DFT results

## monoclinic zirconia, niobium dopant on a zirconium site complexed with fluorine at an interstitial site (Nb_Zr–F_i), charge -1, spin 1/2, about C1 symmetry, nucleus: Zr with 7 O at 2.05 to 2.30 Å, 3.38 Å from the atom with the most spin
HSE06 hybrid DFT results
remark: hardly checked against measurements for such a metal; the isotropic part lacks core polarization
⁹¹Zr anisotropic hyperfine coupling constant b (A∥ = a + 2b): 0.40 MHz

## HZO (HfZrO4) (#7), tantalum dopant on a hafnium site (Ta_Hf), polar orthorhombic phase, Hf and Zr in alternate (001) planes, charge 0, spin 1/2, about C1 symmetry, nucleus: Zr with 7 O at 2.04 to 2.26 Å, 3.46 Å from the atom with the most spin
HSE06 hybrid DFT results
remark: hardly checked against measurements for such a metal; the isotropic part lacks core polarization
⁹¹Zr anisotropic hyperfine coupling constant b (A∥ = a + 2b): -0.38 MHz

## HfO2 (Pca21), C on O's site next to Zr on Hf's site, charge -1, spin 1/2, on the O site with 4 Hf at a mean 2.18 Å, about C1 symmetry, nucleus: Zr with 6 O at 2.05 to 2.29 Å and 1 C at 2.19 Å, part of the defect, 2.19 Å from the atom with the most spin
r2SCAN on HSE06 geometries results
remark: this charge is never the stable one; the electron may be partly the host's own; the isotropic part lacks core polarization; in a test radical the isotropic part was over 25% off the all-electron value
⁹¹Zr anisotropic hyperfine coupling constant b (A∥ = a + 2b): -8.67 MHz

## aluminum nitride (AlN), silicon dopant on an aluminum site complexed with a zirconium dopant on an aluminum site (Si_Al–Zr_Al), charge 0, spin 1, about C1 symmetry, nucleus: Zr with 5 N at 2.12 to 2.67 Å, part of the defect and with the most spin
DD-PBE0 on HSE06 geometries results
remark: hardly checked against measurements for such a metal; the orbital term is left out, and may be large; the isotropic part lacks core polarization
⁹¹Zr anisotropic hyperfine coupling constant b (A∥ = a + 2b): -6.28 MHz

## ZrSiO4 (I41/amd), La on Zr's site next to a vacancy of O, charge 0, spin 1/2, about Cs symmetry, nucleus: Zr with 8 O at 2.10 to 2.28 Å, 3.64 Å from the atom with the most spin
PBEsol on HSE06 geometries results
remark: this charge is never the stable one; the isotropic part lacks core polarization
⁹¹Zr anisotropic hyperfine coupling constant b (A∥ = a + 2b): -2.65 MHz